{"formula": "TiCoNiZn", "sg": "F4̄3m, no. 216", "xc": "GGA-PBEsol", "lattice parameter a [Å]": 5.757}
{"formula": "Co₅CuGa₄(110)", "sg": "P4/mmm, no. 123", "case": "8.0 Å film", "xc": "HSE", "net spin moment [Bohr magnetons per atom]": 0.83}
{"formula": "Cu2MoCl6", "sg": "R3", "case": "sheet, 2 layers", "xc": "r²SCAN", "workfunction [eV]": 6.02}
{"formula": "PtTe", "sg": "P4₂/mmc, no. 131", "xc": "r²SCAN", "formation energy per atom [eV atom⁻¹]": -0.31}
{"formula": "TiNi₉Sb₂", "sg": "P4/mmm, no. 123", "case": "point defect Ti_Ni⁰ (site 4 of 4), 48-atom cell, from the pure elements", "xc": "r²SCAN", "energy of formation [eV]": 0.28}
{"formula": "NaAsS2", "sg": "C2/c", "case": "(001) surface, 5.5 Å film", "xc": "vdW-DF2", "remark": "doubtful: it includes the strain energy of another functional's geometry", "surface energy γ [J m-2]": 0.17}
{"formula": "Ti₂Ir₂NiCuGa₂", "sg": "P4̄m2, no. 115", "case": "point defect Ir_Cu⁰, 32-atom cell", "xc": "r²SCAN", "mean radial displacement of the defect's first coordination shell (positive outward) [Å]": 0.032, "max. displacement of host atoms [Å]": 0.045}
{"formula": "Ag₃AsO₃", "sg": "R3c, no. 161", "xc": "GGA-PBEsol", "atomic volume [Å³/atom]": 13.8}
{"formula": "Ag2ZnSnS4", "sg": "Pmc21", "xc": "r2SCAN-L", "remark": "doubtful: it includes the strain energy of another functional's geometry", "formation energy per atom [eV atom⁻¹]": -0.44}
{"formula": "ZrTaIr₂(110)", "sg": "P4/mmm, no. 123", "case": "4.2 Å film", "xc": "HLE17", "density of states within about 0.2 eV of the Fermi energy [states/eV per atom]": 1.183}
{"formula": "Mg₂Pd₅Ag₅", "sg": "C2/m, no. 12", "xc": "SevenNet-l3i5 (machine-learned potential)", "bulk modulus [GPa]": 105}
{"formula": "Sr₄Ca₄SiGe₃", "sg": "I4mm, no. 107", "xc": "GGA-PBEsol", "bulk modulus [GPa]": 34}
{"formula": "Sc₄C₂F(112̄0)", "sg": "R3̄m, no. 166", "case": "6.6 Å film", "xc": "GGA-PBEsol", "surface energy γ [J m-2]": 1.78}
{"formula": "NaH₃ZnO₃(100)", "sg": "P4₂bc, no. 106", "case": "10.7 Å film", "xc": "HSE", "electron affinity χ [eV]": 2.17}
{"formula": "Pd₂Ge(101)", "sg": "I4/mmm, no. 139", "case": "13.3 Å film", "xc": "MGGAC", "workfunction [eV]": 4.55}
{"formula": "neptunium monosulfide (NpS)", "sg": "Fm3̄m, no. 225", "case": "(001) surface, 5.4 Å film", "xc": "PBEsol+D4", "net spin moment [Bohr magnetons per atom]": 2.04}
{"formula": "Rh₄Co(101̄1)", "sg": "R3̄m, no. 166", "case": "4.6 Å film", "xc": "GGA-PBEsol", "mean nearest-neighbor separation [Å]": 2.478, "film thickness (nucleus to nucleus) [Å]": 4.074, "shortest nearest-neighbor distance [Å]": 2.389}
{"formula": "LaBiO₂Te(100)", "sg": "I4mm, no. 107", "case": "4.0 Å film", "xc": "GGA-PBEsol", "surface energy γ [J m-2]": 0.63}
{"formula": "Nb4V2C3", "case": "(10-10) film, about 9 Å thick ({11-20} on the underlying hexagonal axes), with Hf for the outermost Nb", "xc": "HISS", "density of states within about 0.2 eV of the Fermi energy [states/eV per atom]": 0.354}
{"formula": "Y₂GaSi₂", "case": "film with its surfaces parallel to the (100) planes, about 8 Å thick (on the ordered crystal's own axes)", "xc": "r²SCAN", "density of states within about 0.2 eV of the Fermi energy [states/eV per atom]": 0.480}
{"formula": "Ti₁₀VSb₅", "sg": "C2, no. 5", "case": "point defect v_Sb⁰ (next to 10 Ti), 32-atom cell, from the pure elements", "xc": "r²SCAN", "energy of formation [eV]": 3.98}
{"formula": "AgPbI₃", "sg": "Cmc2₁, no. 36", "case": "2D form, 1 layer", "xc": "r2SCAN+D3(BJ)", "energy of cleavage [J m-2]": 0.19}
{"formula": "CuGaAl", "sg": "P4/nmm", "xc": "GGA-PBEsol", "atomic volume [Å³/atom]": 15.6}
{"formula": "MgFePO₅", "sg": "P1, no. 1", "case": "point defect Hᵢ⁰, 32-atom cell", "xc": "r2SCANh", "calculated width of the largest electronic gap close to EF [eV]": 2.040, "calculated gap between the highest occupied and lowest unoccupied levels [eV]": 0.000}
{"formula": "TaSn2S2Se4", "sg": "P3m1", "case": "Cl substituting for S (next to 3 Ta), 1 in 8", "xc": "HSE06+D3(BJ)", "remark": "doubtful: the average over energy may be far from the value at the Fermi level itself, and can even change the other way", "density of states within about 0.4 eV of the Fermi energy [states/eV per atom]": 0.162}
{"formula": "Sr₄Hf₄O₁₁", "sg": "Pmm2, no. 25", "xc": "GGA-PBEsol", "formation energy per atom [eV atom⁻¹]": -3.25}
{"formula": "YClBr₂", "sg": "C2/m, no. 12", "case": "2D form, 1 layer", "xc": "optPBE-vdW", "remark": "doubtful: it includes the strain energy of another functional's geometry", "formation energy per atom [eV atom⁻¹]": -2.27}
{"formula": "NiAs-type IrSn", "sg": "P63/mmc", "case": "(110) surface, 10.4 Å film", "xc": "PBEsol+SOC", "density of states within about 0.2 eV of the Fermi energy [states/eV per atom]": 0.491}
{"formula": "Zr₅Sb₃S", "sg": "P3̄1m, no. 162", "case": "point defect V_Zr⁰ (17-fold site), 54-atom cell", "xc": "vdW-DF-C09", "density of states within about 0.4 eV of the Fermi energy [states/eV per atom]": 0.566}
{"formula": "SrCa₂Mg₉", "sg": "R3̄m, no. 166", "case": "point defect Eu_Ca, 1 in 8", "xc": "HSE", "substitution energy E_sub [eV]": 0.00}
{"formula": "MoAlN₂", "sg": "P3m1, no. 156", "case": "point defect C_N (next to 3 Al and 1 Mo), 5.56% C", "xc": "HSE", "remark": "doubtful: the cells may differ in a second way, such as a distortion that only some of them made, so their differences needn't come from the stated change", "density of states within about 0.4 eV of the Fermi energy [states/eV per atom]": 0.137}
{"formula": "CuGaCl2I2", "sg": "P1", "case": "neutral Cu vacancy, 36-atom cell", "xc": "GGA-PBEsol", "remark": "doubtful", "total spin moment per cell [Bohr magnetons]": 0.998}